We ran DFT-PBEsol on the (10-11) surface of trigonal Li2UN2 (space group P-3m1) (10.5 Å thin film) and found that its electronic density of states near the Fermi level (within about 0.2 eV) is 0.840 states/eV per atom, its electron spin polarization in an energy window around E_F is 74.51 % and its largest single-site spin moment (m_max) is 1.374 μ_B.
When the (101) surface of tetragonal TiAu4 (space group I4/m) (6.7 Å thin film) is calculated with DFT-r2SCAN, the electronic density of states near the Fermi level (within about 0.2 eV) is 0.667 states/eV per atom.
When the (100) surface of orthorhombic Hf2WIrO8 (space group Cmm2) (10.2 Å thin film) is calculated with DFT (LDA), the electronic density of states near the Fermi level (within about 0.2 eV) is 0.408 states/eV per atom.
When the (001) surface of Ba4ZnO (space group Cmcm) (10.7 Å film) is calculated with DFT-r2SCAN, the electronic density of states near the Fermi level (within about 0.2 eV) is 0.956 states/eV per atom.
We ran DFT-r2SCAN on the (0001) surface of Pd3Zn2Al2 (space group R-3m) (6.8 Å film) and found that its electronic density of states near the Fermi level (within about 0.2 eV) is 0.415 states/eV per atom.
When the (11-20) surface of hexagonal CoCu2 (space group P-6m2) (4.9 Å thin film) is calculated with HSEsol, the electronic density of states near the Fermi level (within about 0.2 eV) is 0.320 states/eV per atom and the largest single-site spin moment (m_max) is 2.105 μ_B.
When orthorhombic RuCo4Ni (space group Amm2) is calculated with DFT-PBEsol, the electronic density of states near the Fermi level (within about 0.2 eV) is 1.144 states/eV per atom, the electron spin polarization in an energy window around E_F is -15.83 % and the largest single-site spin moment (m_max) is 1.736 μ_B.
When the (110) surface of Fe5Co3PtNi (space group P4mm) (3.8 Å film) is calculated with DFT-HSE06, the electronic density of states near the Fermi level (within about 0.2 eV) is 0.220 states/eV per atom, the electron spin polarization in an energy window around E_F is -4.24 % and the largest single-site spin moment (m_max) is 3.507 μ_B.
When the (11-20) surface of rhombohedral Pt2Sn3 (space group R-3c) (10.2 Å thin film) is calculated with HISS, the electronic density of states near the Fermi level (within about 0.2 eV) is 0.361 states/eV per atom.
We ran DFT-r2SCAN on the (11-20) surface of rhombohedral Ca2LaZn2Ga2 (space group R-3m) (4.4 Å thin film) and found that its electronic density of states near the Fermi level (within about 0.2 eV) is 0.698 states/eV per atom.
We ran DFT-r2SCAN on the (001) surface of monoclinic Zr2RhNi6 (space group C2/m) (6.0 Å thin film) and found that its electronic density of states near the Fermi level (within about 0.2 eV) is 1.500 states/eV per atom.
We ran DFT-HSE06 on the (101) surface of tetragonal RhCo (space group I41/amd) (13.0 Å thin film) and found that its electronic density of states near the Fermi level (within about 0.2 eV) is 0.392 states/eV per atom, its electron spin polarization in an energy window around E_F is -61.66 % and its largest single-site spin moment (m_max) is 2.482 μ_B.
We ran DFT-r2SCAN on the (11-20) surface of hexagonal YbZnSn (space group P63mc) (9.2 Å thin film) (remark: doubtful) and found that its electronic density of states near the Fermi level (within about 0.2 eV) is 1.831 states/eV per atom.
When the (110) surface of tetragonal ordered W0.5Mo0.5Ge2 (space group P4/mmm) (7.0 Å thin film) is calculated with vdW-DF3-opt1, the electronic density of states near the Fermi level (within about 0.2 eV) is 0.764 states/eV per atom.
We ran DFT-PBEsol on orthorhombic Co2Pd6Ni (space group Fmmm) and found that its electronic density of states near the Fermi level (within about 0.2 eV) is 1.013 states/eV per atom, its electron spin polarization in an energy window around E_F is -66.12 % and its largest single-site spin moment (m_max) is 2.080 μ_B.
We ran DFT-PBEsol on the (001) surface of monoclinic Pd5S2 (space group C2/c) (5.3 Å thin film) and found that its electronic density of states near the Fermi level (within about 0.2 eV) is 0.618 states/eV per atom.
When a slab model of the (11-20) surface of Fe6Co (t_film ≈ 10 Å, surface ∥ parent {321}_cubic, outermost Fe → Al) is calculated with DFT (LDA), the electronic density of states near the Fermi level (within about 0.2 eV) is 0.922 states/eV per atom, the electron spin polarization in an energy window around E_F is -6.85 % and the largest single-site spin moment (m_max) is 2.436 μ_B.
We ran DFT-HSE06 on the (110) surface of tetragonal Ca2YZn3 (space group P4/mmm) (5.0 Å thin film) and found that its electronic density of states near the Fermi level (within about 0.2 eV) is 0.559 states/eV per atom.
We ran DFT-HSE06 on Y5Ru4Ni (space group P4/mmm) and found that its electronic density of states near the Fermi level (within about 0.2 eV) is 0.388 states/eV per atom.
When monoclinic Hf2TiCrC4 (space group C2/m) is calculated with DFT-HSE06, the electronic density of states near the Fermi level (within about 0.2 eV) is 0.171 states/eV per atom, the electron spin polarization in an energy window around E_F is 45.96 % and the largest single-site spin moment (m_max) is 2.147 μ_B.
We ran DFT-HSE06 on the (11-20) surface of rhombohedral Mo2AlC (space group R3m) (7.5 Å thin film) and found that its electronic density of states near the Fermi level (within about 0.2 eV) is 0.484 states/eV per atom.
When trigonal Hf2N (space group P-3m1) is calculated with r2SCAN+SOC, the electronic density of states near the Fermi level (within about 0.2 eV) is 0.679 states/eV per atom and the avg. Fermi velocity v_F is 3.393 10⁵ m/s.
We ran vdW-DF3-opt2 on the (001) surface of monoclinic Pt8PdAl2 (space group C2/m) (17.8 Å thin film) and found that its electronic density of states near the Fermi level (within about 0.2 eV) is 0.808 states/eV per atom.
When the (001) surface of monoclinic Zr3Zn4In2 (space group C2/m) (14.7 Å thin film) is calculated with r2SCAN+D3(BJ)-ATM, the electronic density of states near the Fermi level (within about 0.2 eV) is 0.420 states/eV per atom.
We ran LDA (VWN) on the (001) surface of CaPdIn2 (space group Cmcm) (7.7 Å film) (remark: doubtful) and found that its electronic density of states near the Fermi level (within about 0.2 eV) is 0.629 states/eV per atom.
When the (11-20) surface of BaNiGe2 (space group R-3m) (8.1 Å film) is calculated with HSEsol+SOC, the electronic density of states near the Fermi level (within about 0.2 eV) is 0.434 states/eV per atom.
We ran DFT-r2SCAN on the (010) surface of orthorhombic ZrCoGe (space group Pnma) (7.8 Å thin film) and found that its electronic density of states near the Fermi level (within about 0.2 eV) is 0.778 states/eV per atom.
We ran DFT (LDA) on a slab model of the (010) surface of TiIr (thickness ≈ 8 Å, indexed as {110} in the underlying tetragonal cell, Ni substituted for the outermost Ir) and found that its electronic density of states near the Fermi level (within about 0.2 eV) is 1.513 states/eV per atom.
We ran DFT-r2SCAN on the (001) surface of orthorhombic KGa (space group Pnma) (12.7 Å thin film) (remark: doubtful) and found that its electronic density of states near the Fermi level (within about 0.2 eV) is 0.487 states/eV per atom.
We ran r2SCAN+rVV10 on tetragonal TiW2CrN2 (space group P4mm) and found that its electronic density of states near the Fermi level (within about 0.2 eV) is 0.333 states/eV per atom.
We ran DFT-HSE06 on tetragonal RhAl8 (space group I4/mmm) and found that its electronic density of states near the Fermi level (within about 0.2 eV) is 0.415 states/eV per atom.
When tetragonal YOs2Si2 (space group I4/mmm) is calculated with vdW-DF3-opt1, the electronic density of states near the Fermi level (within about 0.2 eV) is 0.576 states/eV per atom.